According to r²SCAN+rVV10, Ca$_{2}$N in No. 164 has a mass density of 2.19 g/cm³, an E$_{compound}$ − E$_{competing}$ phases of -75 meV/atom, a cohesion energy of 4.00 eV/atom and a Fermi-level density of states of 0.25 per eV per atom.
According to r²SCAN+rVV10, AgKI$_{2}$ in No. 36 has a volume of 37 Å3/atom.
According to PBEsol, from the optical spectrum, RuNbB$_{3}$ in No. 63 (wavelength: 450, thickness: 10) has a Drude plasma energy ħω_p of 4.27 eV.
At the r²SCAN+rVV10, from the optical spectrum level, BaZnI in P-3m1 shows a Drude plasma energy ħω_p of 3.05 eV.
According to r²SCAN+rVV10, AlInTe$_{3}$ in No. 160 has an E$_{form}$ of -0.4 eV/atom.
According to r2SCAN, SmCo2Ge2 in I4/mmm has an E$_{form}$ of -0.6 eV/atom.
According to r2SCAN, KIO$_{3}$ in No. 161 has an ε(0) of 9. Measurements on KIO3 (P1) find a static permittivity of 10 (293 K, at 100 kHz).
At the rev-vdW-DF2 level, ReK$_{2}$NCl$_{4}$ in No. 99 shows a total magnetic moment per atom of 0.0 μB per atom.
According to r2SCAN, BeIrCoB$_{2}$ in No. 129 (remark: the magnetic order is undecided) has a total magnetic moment per atom of 0.1 μB per atom.
According to r2SCAN, NbScS$_{4}$ in No. 3 has an E$_{form}$ of -1.5 eV/atom.
At the an optimally tuned hybrid (PBE-based) level, AgNaS in No. 129 shows a short-range HFX fraction α$_{SR}$ (tuned) of 26.5 % and a spread of the WF selected for tuning of 2.30 Å².
According to HSE06, HfThTe$_{4}$I$_{4}$ in No. 5 has a computed bandgap energy of 1.3 eV.
According to rev-vdW-DF2, MgPbSe$_{2}$ in No. 59 has a mass density of 6.41 g/cm³.
According to HSE06, ZnCsBO$_{3}$ in No. 198 has a total magnetic moment per atom of 0.0 μB per atom.
At the r2SCAN level, Sn$_{2}$PbCa$_{3}$ in No. 123 shows a total magnetic moment per atom of 0.0 μB per atom.
At the r2SCAN level, Pd$_{2}$BiLiO$_{4}$ in No. 129 shows a mass density of 7.86 g/cm³, an E$_{compound}$ − E$_{competing}$ phases of -38 meV/atom and a cohesion energy of 4.08 eV/atom.